In2Ga3As3Sb2 [R3m] / DFT-LDA / heat of formation: -0.12 eV/atom
Zr3S2Se2Te2 [C2, monoclinic] / vdW-DF-cx (remark: doubtful: it includes the strain energy of another functional's geometry) / heat of formation: -1.29 eV/atom
In3PAsSb [Cm, monoclinic] / GGA-PBE (remark: doubtful: it includes the strain energy of another functional's geometry) / heat of formation: -0.18 eV/atom
MnNiCl2I2 [Cm, monoclinic], freestanding sheet, thickness 1 layer / DFT-LDA / heat of formation: -0.64 eV/atom
Se3S [Im-3m, cubic] / rev-vdW-DF2 / heat of formation: 0.16 eV/atom
yttrium scandium indium nitride Y2Sc3InN6 [Cm, monoclinic] / GGA-PBEsol / heat of formation: -1.60 eV/atom
intermetallic La3Pt3InGa2 [Amm2, orthorhombic] / GGA-PBEsol / heat of formation: -1.01 eV/atom
Cd2ZnSTe2 [P3m1, trigonal] / GGA-PBE (remark: doubtful: it includes the strain energy of another functional's geometry) / heat of formation: -0.48 eV/atom